Calculated properties

| Compound | Space group | Case | Method | Remark | Result | measured |
|---|---|---|---|---|---|---|
| manganese mononitride (MnN) | I4/mmm, No. 139 | +2% biaxial strain in the (001) plane | LDA | - | total magnetic moment per atom 0.00 μ_B/atom | - |
| scheelite-type scandium vanadate | - | -0.5% biaxial strain in the (001) plane | HSE06 | - | unit-cell edge length a 4.824 Å; cell length c 10.71 Å; mass per unit volume 4.262 g/cm^3; average nearest-neighbour interatomic distance 1.793 Å; d_min(V–first shell) 1.715 Å; maximum distance from V to its first-shell neighbors 1.715 Å | unstrained ScVO4 (I41/amd): density = 3600 kg/m³, or 3.6 g/cm³ |
| Ca3N2 | C2/m | - | r2SCAN | - | calculated direct band gap 1.949 eV | Ca3N2 (α, anti-bixbyite, Ia-3): band gap = 1.55 eV |
| Ca3CoO | Pm-3m | spins parallel | optPBE-vdW | - | volume per atom 21.4 Å3/atom | - |
| Pd8Zn3 | C2/m, No. 12 | - | SevenNet-0 (machine-learned potential) | without LO-TO splitting | highest phonon wavenumber at q = 0 (without LO–TO splitting) 179 cm-1 | - |
| Pt3Ag7 | Amm2, No. 38 | - | PBEsol | - | density of states N(E) averaged over approximately E_F ± 0.2 eV 0.418 states/eV per atom | - |
| CoIn4Ni8 | C2/m, No. 12 | - | MACE-MPA-0 (machine-learned potential) | - | bulk elastic modulus 136 GPa | - |
| Co6Al | R-3, No. 148 | - | MS0 | - | calculated band gap 0.00 eV | - |
| Ba3MoN3 | Cmcm, No. 63 | - | PET-OMat-S (machine-learned potential) | without LO-TO splitting | highest phonon wavenumber at q = 0 (without LO–TO splitting) 709 cm-1 | - |
| Y2Bi4O9 | C2/m, No. 12 | - | r2SCAN | - | calculated direct band gap 1.442 eV | - |
| K2AuCuSe2 | C2/m, No. 12 | - | r2SCAN | - | bulk elastic modulus 19 GPa | - |
| Nb2SSeTe2 | P3m1, No. 156 | - | LDA (VWN) | - | density of states N(E) averaged over approximately E_F ± 0.2 eV 0.927 states/eV per atom | - |
| Ca2Au4GaGe3 | P-4m2, No. 115 | - | PBEsol | - | volume per atom 20.0 Å3/atom | - |
| Ti2Bi | I4/mmm, No. 139 | at 2 GPa | TM | - | density of states N(E) averaged over approximately E_F ± 0.2 eV 1.165 states/eV per atom | - |
| Ni2AgS4 | P2/m, No. 10 | at 6 GPa | mTASK | - | calculated band gap 0.00 eV | - |
| Ba3Ga3Si2SbO14 | P321, No. 150 | - | PBEsol | - | volume per atom 14.0 Å3/atom | - |
| Si2H2Cl4 | P2_1/c, No. 14 | +1% uniaxial strain along [001] | rVV10 | doubtful | direction-averaged hole mass m_h (harmonic mean) 2.627 m_e | - |
| CCl3F3Si | C2/m, No. 12 | - | r²SCAN+rVV10+SOC | - | E_f -1.60 eV atom⁻¹ | - |
| CrV3 | P4/nmm | - | PBEsol | without LO-TO splitting | highest phonon wavenumber at q = 0 (without LO–TO splitting) 317 cm-1 | - |
| ScSb | P213 | - | WC | doubtful: the gap is so narrow that the bands may be crossed or inverted | calculated direct band gap 0.314 eV | - |
| osmium tetrachloride (OsCl4) | Cmmm, No. 65 | +2% biaxial strain in the (001) plane | PBE0 | - | total magnetic moment per atom 0.00 μ_B/atom | - |
| FeCu2 | P2_1/m, No. 11 | - | MGGAC | not the ground state | total magnetic moment per atom 0.00 μ_B/atom | - |
| HfSnS4 | C2/m, No. 12 | - | HSE06+D3 | - | calculated direct band gap 1.762 eV | - |
| In3GaSe3S | R3m, No. 160 | - | SevenNet-l3i5+D3(BJ) (machine-learned potential) | - | bulk elastic modulus 31 GPa | - |